## amorphous SiO2 with a surface Si-CH3 density of 4.1 nm⁻², C atom (in a molecule with no bond to the surface; bonded to 2 O and C) of intact adsorbed CF3COOH, coverage 0.69 per nm²
r2SCAN ΔSCF on r2SCAN+rVV10 geometries results
remark: not checked against measurements; one small patch, and a learned potential made the glass; less sure, as electrons probably drifted into a level that the hole pulls down
ΔE_B(C 1s) relative to C coordinated by 2 O and one C in CF3COOH gas: -1.62 eV
relaxation contribution to the C 1s chemical shift, referenced to carbon bonded to 2 O and one C in the free CF3COOH molecule: -1.03 eV